- ordered Sn₀.₀₆₂₅Si₀.₃₁₂₅Ge₀.₆₂₅ (Imm2): GGA-PBEsol (remark: doubtful: it includes the strain energy of another functional's geometry) ΔE_mix vs. Amm2 Sn₃Ge₅ and Amm2 Si₃Ge₅ 19.92 meV per atom